Simulation summary

| Compound | Space group | Case | Theory | Remark | Result |
|---|---|---|---|---|---|
| Mo$_3$Al | Pm$\bar{3}$n | substitutional Ru impurity at the Al site | r2SCAN | not checked against measurements | defect formation energy of dissolved Ru, chemical potentials fixed by bulk Ru and bulk Al 1.74 eV |
| lone Pd adatom at a step of V(110) whose edge runs along a close-packed row | - | - | transition-state theory on r2SCAN+rVV10 with PBEsol's prefactor | this method missed its lab check on barriers | intralayer hop rate per path on the terrace, 25 °C 830000 s⁻¹; intralayer hop rate per path on the terrace, 100 °C 1.5e+07 s⁻¹; intralayer hop rate per path on the terrace, 250 °C 4.3e+08 s⁻¹; intralayer hop rate per path on the terrace, 400 °C 2.7e+09 s⁻¹ |